With r2SCAN, we obtain for rhombohedral Sc₄RhGa₂Al (space group R3̄m) a Bader volume averaged over Sc sites of 11.6 Å3, a Bader volume averaged over Rh sites of 27.1 Å3, a Bader volume averaged over Ga sites of 24.1 Å3 and a Bader volume averaged over Al sites of 24.8 Å3.
Calculations on rhombohedral ordered Sr₀.₅Ca₀.₅Cu (space group R3m) with r²SCAN+rVV10 yield an unsigned quadrupole coupling constant (QCC) of Ca of 0.054 MHz and a highest zero-field quadrupole resonance frequency of the Ca nuclei of 0.012 MHz.
With r2SCAN, we obtain for Zr2CoRhAs2 (space group Pm) a volume of 18 Å^3/atom.
Calculations on Tl2PaCl7 (space group C2/c) with r²SCAN+rVV10 yield a shortest Pa–Cl distance of 2.58 angstrom and a shortest Tl–Cl distance of 3.18 angstrom.